Simulation summary

When an H atom (neighbours Zn at 1.73 Å (which has 3 O), In at 1.90 Å (4 O); nearest O at 2.63 and 2.94 Å) at an O vacancy holding one H (charge +1; as H on metal; the missing O was bonded to 1 In, 1 Ga and 1 Zn; nearest metals In at 2.1 Å, Zn at 2.4 Å, Ga at 3.3 Å, In at 3.5 Å and Zn at 3.7 Å) in low-density a-InGaZnO4 model with ρ = 5.24 g·cm⁻³ is calculated with r²SCAN (remark: such values missed their lab check, which had only other elements; a learned potential made the glass; includes a lasting rearrangement of the glass), the ²H quadrupole coupling constant C_Q is 0.049 MHz and the asymmetry parameter of the nuclear quadrupole interaction is 0.46.